DFT results

According to r2SCAN+rVV10, monoclinic MgZnBeTe3 [Cc] has a crystallographic density D_x of 4.81 g/cm3, an E_compound − E_competing phases of 25 meV per atom and a cohesive energy of 3.13 eV atom⁻¹.
According to r2SCAN, orthorhombic La6Zn2O6Te2Se3 [Imm2] has a crystallographic density D_x of 6.23 g/cm3, an E_compound − E_competing phases of 14 meV per atom and a cohesive energy of 5.73 eV atom⁻¹.
At the r2SCAN level, orthorhombic Y13N15 [Cmmm] shows a crystallographic density D_x of 5.27 g/cm3, an E_compound − E_competing phases of 62 meV per atom and a cohesive energy of 6.24 eV atom⁻¹.
According to r2SCAN+rVV10, rhombohedral RbScTe2 [R-3m] has a crystallographic density D_x of 4.76 g/cm3 and a cohesive energy of 3.99 eV atom⁻¹.
At the SCAN level, monoclinic Sn2Nb2O7 [Cc] shows a crystallographic density D_x of 5.75 g/cm3.
At the r2SCAN level, hexagonal BeSn3O7 [P6_3] shows a crystallographic density D_x of 6.26 g/cm3 and a cohesive energy of 5.00 eV atom⁻¹.
At the r2SCAN level, orthorhombic Mn4Fe8Ru2Si4Bi5 [Cmmm] shows a crystallographic density D_x of 8.92 g/cm3, an E_compound − E_competing phases of 282 meV per atom, a cohesive energy of 4.00 eV atom⁻¹ and a DOS at the Fermi level of 0.41 per eV per atom.
According to r2SCAN+rVV10, CuAlBPN4 [I-4] has a crystallographic density D_x of 4.58 g/cm3 and a cohesive energy of 5.46 eV atom⁻¹.
At the r2SCAN level, triclinic W24N47Cl [P1] shows a crystallographic density D_x of 5.79 g/cm3, an E_compound − E_competing phases of 196 meV per atom and a cohesive energy of 6.09 eV atom⁻¹.
According to r2SCAN, rhombohedral Nd6ScMg22 [R3m] has a crystallographic density D_x of 3.19 g/cm3, an E_compound − E_competing phases of 45 meV per atom and a DOS at the Fermi level of 0.68 per eV per atom.
According to r2SCAN, rhombohedral BaGeC [R-3m] has a crystallographic density D_x of 4.76 g/cm3, an E_compound − E_competing phases of 177 meV per atom, a cohesive energy of 4.83 eV atom⁻¹ and a DOS at the Fermi level of 0.04 per eV per atom.
According to r2SCAN, monoclinic CoPtGe2 [P2_1/m] has a crystallographic density D_x of 11.36 g/cm3, an E_compound − E_competing phases of -16 meV per atom, a cohesive energy of 4.85 eV atom⁻¹ and a DOS at the Fermi level of 0.19 per eV per atom.